DFT results

Formula; Space group; System; Functional; Remark; Result
Sn3Se2Te; P-3m1, no. 164; As atom occupying a Te lattice site, 1 in 4; DFT-PBEsol; -; calculated electronic gap between occupied and empty levels 0.000 eV
HfZrTi2S8; P2/m; Sb substituting for Ti (site 1 of 2), 1 in 4; DFT-PBE; -; calculated electronic gap between occupied and empty levels 0.000 eV
ZnCdO2; R3m, no. 160; N atom occupying an O lattice site (next to 3 Cd and 1 Zn), 1 in 14; DFT-PBE; -; calculated electronic gap between occupied and empty levels 0.000 eV
HgCdSSe; Pmm2, no. 25; -; revPBE+D3(BJ); -; calculated electronic gap between occupied and empty levels 0.069 eV
hafnium titanate (HfTiO4); Pmc21, no. 26; N atom occupying an O lattice site (next to 2 Ti), 6.25% N; PBE0; -; "calculated electronic gap between occupied and empty levels 3.227 eV; cell spin magnetic moment 1 μB; maximum site-projected spin moment 0.611 μB"
calcite-type cobalt carbonate; -; B atom occupying a C lattice site, 25% B; DFT-PBEsol; not the ground state; calculated electronic gap between occupied and empty levels 0.000 eV
Ga4P2AsSb; P3m1, no. 156; Si atom occupying a Sb lattice site, 1 in 4; DFT-PBE; doubtful: the moment doesn't fit the electron count, so bands are partly filled on this k-mesh; calculated electronic gap between occupied and empty levels 0.000 eV
In4PN3; P-43m, no. 215; neutral vacancy on the N sublattice, 32-atom cell; DFT-PBE; doubtful: the moment doesn't fit the electron count, so bands are partly filled on this k-mesh; calculated electronic gap between occupied and empty levels 0.000 eV
SbI3Cl8; P-1, no. 2; Se atom occupying an I lattice site (next to 2 I), 16.7% Se; HSE06@PBE; -; "calculated electronic gap between occupied and empty levels 0.708 eV; cell spin magnetic moment 0.999 μB; maximum site-projected spin moment 0.158 μB"
NiRuSi2; Pmn21, no. 31; -; DFT (r2SCAN); -; calculated electronic gap between occupied and empty levels 0.073 eV
mercury sulfide (HgS); P63mc, no. 186; Al atom occupying a Hg lattice site (site 2 of 3), 1 in 18; PBE+D3(BJ); -; calculated electronic gap between occupied and empty levels 0.000 eV
AlSc2N3; P-3m1, no. 164; Si atom occupying a N lattice site (next to 3 Al and 3 Sc), 8.33% Si; PBE0; doubtful: the step to a band edge, which was taken from another method's bands, may not hold here; calculated electronic gap between occupied and empty levels 0.000 eV
Al2Ga2PAs3; P-4m2, no. 115; neutral Al antisite on the As site (next to 2 Al and 2 Ga), under +0.5% of biaxial strain in the (001) plane (on the ordered crystal's own axes), 32-atom cell; DFT (LDA); -; "calculated electronic gap between occupied and empty levels 0.000 eV; calculated largest gap near EF 0.208 eV"
In2SeS; P-6m2, no. 187; Hg atom occupying an In lattice site (next to 1 In and 3 Se), 6.25% Hg; PBE+D3(BJ); -; calculated electronic gap between occupied and empty levels 0.000 eV
HfC; P63mc; B substituting for C (site 2 of 2), 1 in 16; optB88-vdW; -; calculated electronic gap between occupied and empty levels 0.000 eV
SnTiS2Se2; P3m1, no. 156; neutral vacancy on the Se sublattice (next to 3 Ti), 24-atom cell; B3LYP; -; "calculated electronic gap between occupied and empty levels 0.000 eV; cell spin magnetic moment 2 μB; maximum site-projected spin moment 0.613 μB"
GeSi7; Amm2, no. 38; neutral vacancy on the Si sublattice (site 3 of 5), 32-atom cell; GFN1-xTB (tight binding); -; calculated electronic gap between occupied and empty levels 0.000 eV
WS2; -; neutral S-on-W antisite in a sheet, 36-atom cell; DFT-PBEsol; -; calculated electronic gap between occupied and empty levels 0.495 eV
MoWSe2Te2; P-6m2, no. 187; neutral interstitial H, 24-atom cell; mBJ; -; calculated electronic gap between occupied and empty levels 0.000 eV
GeSSe; -; free-standing 2D crystal, under -1% of biaxial strain in its plane; DFT-PBEsol; -; "calculated electronic gap between occupied and empty levels 0.000 eV; calculated largest gap near EF 0.543 eV"
SrSi6N8; Imm2, no. 44; C atom occupying a N lattice site (site 1 of 3), 6.25% C; HSE06@PBE; -; "calculated electronic gap between occupied and empty levels 1.891 eV; cell spin magnetic moment 1 μB; maximum site-projected spin moment 0.209 μB"
Ge7Si5; P3m1, no. 156; neutral vacancy on the Ge sublattice (site 4 of 7), 48-atom cell; WC; doubtful: the moment doesn't fit the electron count, so bands are partly filled on this k-mesh; calculated electronic gap between occupied and empty levels 0.000 eV
pyrite-type OsS2; Pa-3; neutral Os-on-S antisite, 24-atom cell; DFT (LDA); -; calculated electronic gap between occupied and empty levels 0.000 eV
hafnium diselenide (HfSe2); P-3m1, no. 164; P atom occupying a Se lattice site, under -1% of biaxial strain in the (0001) plane, 5.56% P; PBE+rVV10L; -; calculated electronic gap between occupied and empty levels 0.000 eV